Computed values

- freestanding (001)-oriented ZrO2 thin film 6 cation layers thick, cut from the ferroelectric orthorhombic Pca2_1 phase, polar direction [001], H2O taken up on top and bottom (1 each per 27 Å² cell), faces identified by the polarization of the freshly cut slab: r2SCAN on r2SCAN+rVV10 geometries (remark: not checked against measurements; the film left that phase as it relaxed, and what it became depends on the search; sensitive to the arrangement of H) vacuum level (VL) offset of the +P face with respect to the −P face -0.10 eV